Simulation summary

C8H8N2O4S2 [P-1] / r2SCAN+rVV10 / formation energy -0.25 eV/atom
copper titanium oxide (Cu3TiO4) [P2/m] / r2SCAN+U / hole mass (along b) 3.5 m_e / hole mass (at 32° from the normal to the bc plane) 4.1 m_e / hole mass (at 32° from c) 7.2 m_e